{"compound": "orthorhombic AgLiCs2Br2Cl2", "space_group": "Pmm2, No. 25", "method": "GGA-PBEsol", "shear modulus (Hill average) [GPa]": 5.43, "Young's modulus (Hill average) [GPa]": 14.81, "highest zone-centre vibration of the computed cell [cm⁻¹]": 342.1, "median energy of the optical transitions [eV]": 8.407, "Poisson's ratio (Hill average)": 0.365, "longitudinal speed of sound in a polycrystal [km/s]": 2.505}
{"compound": "monoclinic GeBiSbTe4", "space_group": "P2_1/m, No. 11", "method": "r²SCANh", "calculated band gap [eV]": 0.88, "measured": "GeBiSbTe4 (trigonal, R-3m): band gap 0.2 eV"}
{"compound": "cinnabar-type mercuric oxide", "system": "Se on the O site (Se_O), 1/12 substitution", "method": "LDA", "remark": "doubtful: it includes the strain energy of another functional's geometry", "substitution energy [eV]": 1.41}
{"compound": "tetragonal ordered NaBr0.5Cl0.5", "space_group": "P4/mmm, No. 123", "method": "rev-vdW-DF2", "volume [Å³/atom]": 24.1}
{"compound": "InGa2Al5N8", "space_group": "P3m1", "system": "neutral Al vacancy (site 5 of 5), 64-atom cell, from the pure elements", "method": "PET-OMat-S+D3(BJ) (machine-learned potential)", "formation energy [eV]": 8.40}
{"compound": "CoTl2GeO6", "space_group": "R3", "system": "Sn substituting for Tl (site 2 of 2), 1 in 8", "method": "GGA-PBEsol", "density of states within about 0.4 eV of the Fermi level [states/eV per atom]": 0.336, "spin polarisation near the Fermi level [%]": -85.89, "net spin moment of the cell [μB]": 11.78, "largest spin moment on one atom [μB]": 2.488}
{"compound": "monoclinic Mo3NbS3Se5", "space_group": "Cm, No. 8", "system": "N on the S site (N_S) (next to 2 Mo and 1 Nb), 1/6 substitution", "method": "HSE06+D3(BJ)", "substitution energy [eV]": 2.24}
{"compound": "tetragonal ordered Mg0.5Zn0.5La", "space_group": "P4/mmm, No. 123", "method": "mBEEF", "remark": "doubtful: it includes the strain energy of another functional's geometry", "formation energy [eV/atom]": -0.23}
{"compound": "stannite copper cadmium tin sulfide", "space_group": "I-42m, No. 121", "system": "Pt on the Cd site (Pt_Cd), 1/4 substitution", "method": "SCAN+rVV10", "remark": "doubtful: the moment doesn't fit the electron count, so bands are partly filled on this k-mesh", "net spin moment of the cell [μB]": 1.185, "largest spin moment on one atom [μB]": 0.435}
{"compound": "monoclinic PtMnSeS3", "space_group": "Pm, No. 6", "method": "r²SCAN+rVV10", "remark": "not the ground state", "shear modulus (Hill average) [GPa]": 24.59, "Young's modulus (Hill average) [GPa]": 60.98, "largest spin moment on one atom [μB]": 3.236, "energy of mixing from MnPtSe4 and MnPtS4 in the P2/m structure [meV/atom]": 4.221, "Poisson's ratio (Hill average)": 0.240}
{"compound": "tetragonal GdTe2 (gadolinium ditelluride)", "space_group": "P4/nmm, No. 129", "system": "(100)-oriented surface, 8.8 Å slab", "method": "MACE-MPA-0 (machine-learned potential)", "surface energy [J/m2]": 0.48}
{"compound": "tetragonal Sn4CdTe5", "space_group": "I4/mmm, No. 139", "system": "(001)-oriented surface, 15.5 Å slab", "method": "HSE", "density of states within about 0.2 eV of the Fermi level [states/eV per atom]": 0.116}
{"compound": "CoVS3", "space_group": "P21/m", "method": "r²SCAN+rVV10", "density of states within about 0.2 eV of the Fermi level [states/eV per atom]": 0.415}
{"compound": "monoclinic Sn4MgTe5", "space_group": "C2/m, No. 12", "system": "neutral Sn-site vacancy (V_Sn) (site 1 of 2), 30-atom cell, μ_i = μ_i(pure element)", "method": "PET-OMat-S (machine-learned potential)", "formation energy [eV]": 0.46}
{"compound": "rhombohedral SrZnO2 (strontium zinc oxide)", "space_group": "R-3m, No. 166", "method": "MACE-MPA-0+D3(BJ) (machine-learned potential)", "elastic constant C44 [GPa]": 0.56, "Poisson's ratio (Hill average)": 0.425}
{"compound": "trigonal AlAu6La2", "space_group": "P-3m1, No. 164", "method": "GGA-PBEsol", "volume [Å³/atom]": 20.9}
{"compound": "orthorhombic AlGaCuHf", "space_group": "Pmmm, No. 47", "system": "Au on the Ga site (Au_Ga), 1/8 substitution", "method": "r²SCAN", "density of states within about 0.4 eV of the Fermi level [states/eV per atom]": 0.375}
{"compound": "trigonal WNb5C3", "space_group": "P3m1, No. 156", "system": "neutral C self-interstitial (C_i), simulation box of 36 atoms", "method": "HSE", "density of states within about 0.4 eV of the Fermi level [states/eV per atom]": 0.275}
{"compound": "CaF2", "space_group": "P-62m", "system": "neutral Ca vacancy (site 1 of 2), 27-atom cell, F-rich", "method": "GGA-PBEsol", "formation energy [eV]": 2.13}
{"compound": "CdSn3Zn2O6", "space_group": "Cm", "system": "neutral O interstitial, 24-atom cell", "method": "r²SCAN+D3(BJ)", "calculated widest gap near the Fermi level [eV]": 1.988, "calculated gap between filled and empty levels [eV]": 1.988}
{"compound": "ordered Sc0.6Ga0.4N", "system": "thin film exposing the (001) face, approx. thickness: 8 Å, orientation: {110} (parent cubic basis), substitution: P for outermost N", "method": "HISS+SOC", "calculated band gap [eV]": 0.00}
{"compound": "monoclinic ordered Ta0.5Nb0.5As0.5P0.5", "space_group": "Pc, No. 7", "system": "Zr on the Ta site (Zr_Ta) (site 1 of 2), 1/8 substitution", "method": "AM05", "remark": "doubtful: it includes the strain energy of another functional's geometry", "substitution energy [eV]": -0.65}
{"compound": "wolframite-type scandium niobate", "space_group": "P2/c, No. 13", "system": "Ru on the Sc site (Ru_Sc), 1/4 substitution", "method": "SOGGA", "remark": "doubtful: it includes the strain energy of another functional's geometry", "substitution energy [eV]": 7.87}
{"compound": "Ti4TaN4", "space_group": "I4/m", "system": "(100) surface, 6.6 Å film", "method": "r²SCAN", "work function [eV]": 2.89}